1. orthorhombic Sc2As [Ccce, no. 68]: r²SCAN mean atomic volume 20.9 Å3/atom
2. TaPt7 [P4/mmm]: r²SCAN mean atomic volume 15.4 Å3/atom
3. rhombohedral Pb3Mg2Se5 [R-3m, no. 166]: r2SCAN+rVV10 mean atomic volume 25.5 Å3/atom
4. orthorhombic Y12Co35PdB24 [Cmmm, no. 65]: r²SCAN mean atomic volume 10.8 Å3/atom